Simulation summary

Compound, Space group, Case, Method, E_f [eV]
Zr2AlN, "Pmmn, No. 59", "neutral N vacancy, at the N-rich extreme", r²SCAN, 3.42